Calculated properties

formula	case	functional	remark	⁷¹Ga quadrupolar coupling constant C_Q [MHz]	asymmetry parameter η of the electric field gradient tensor
amorphous InGaZnO4	Ga atom (bonded to 4 O at 1.81 to 1.87 Å) (the lower in coupling of 2 such), defect-free, quenched sample 4	DFT (r2SCAN)	such values missed their lab check; a learned potential made the glass	-12.4	0.58